Calculated properties

crystal & space group & method & result \\
\hline
La4Rh2I & R-3m, no. 166 & r²SCAN+rVV10 & first-neighbor distance r(La–Rh) 2.85 angstrom; first-neighbor distance r(La–I) 3.53 angstrom \\
ZrRhCuAl & F-43m, no. 216 & r²SCAN & bulk modulus 163 GPa \\
Sr4AsNTe & Cmcm & r²SCAN+rVV10 & cell volume per atom 29.4 A^3/atom \\
FrBa2Nb3O10 & P4/mmm, no. 123 & r²SCAN & formation energy from the elements -3.04 eV per atom \\
LaSbTe & Pnma, no. 62 & r²SCAN+rVV10 & formation energy from the elements -1.47 eV per atom \\
Ce3ONSe2 & C2/m & r²SCAN & first-neighbor distance r(Ce–N) 2.21 angstrom; first-neighbor distance r(Ce–O) 2.38 angstrom; first-neighbor distance r(Ce–Se) 2.95 angstrom \\
LaCo2AlC & Cmcm & r²SCAN & mean net atomic charge of La from Bader analysis 1.58 e; mean net atomic charge of Co from Bader analysis -0.82 e; mean net atomic charge of Al from Bader analysis 1.22 e; mean net atomic charge of C from Bader analysis -1.15 e \\
Fe3Ge4 & C2/m, no. 12 & r²SCAN & mean net atomic charge of Fe from Bader analysis 0.16 e; mean net atomic charge of Ge from Bader analysis -0.12 e \\
Nb3CoAl3Si2 & P-62m, no. 189 & r²SCAN & principal component of the electric field gradient at the niobium site 1.23 ×10²¹ V/m²; niobium electric field gradient (EFG) asymmetry parameter 0.56; Nb NQCC (absolute value) 9.54 MHz; highest nuclear quadrupole resonance frequency of niobium 1.55 MHz; principal component of the electric field gradient at the cobalt site -2.82 ×10²¹ V/m²; cobalt electric field gradient (EFG) asymmetry parameter 0.00 \\
SiO2 & Pm-3m, no. 221 & r²SCAN & principal component of the electric field gradient at the silicon site -0.74 ×10²¹ V/m²; silicon electric field gradient (EFG) asymmetry parameter 0.18 \\
TaNb2B2 & P4/mbm, no. 127 & r²SCAN & free-carrier plasma frequency 4.56 eV; square root of the mean-square Fermi velocity 6.18 ×10⁵ m/s; ρλ 15.3 ×10⁻¹⁶ Ω m²; minimum plasma frequency 4.10 eV; plasma frequency along the direction where it is highest 5.36 eV; ρλ along the most favorable axis 11.5 ×10⁻¹⁶ Ω m² \\
leningradite PbCu3V2O8Cl2 & - & r²SCAN & electron effective mass 5.40 m_0 \\